When LaPdHg in P6̄2m, No. 189 is calculated with r2SCAN, the enthalpy of formation is -0.79 eV/atom. We ran TM on OsGe in P2₁3, No. 198 and found that its enthalpy of formation is -0.01 eV/atom.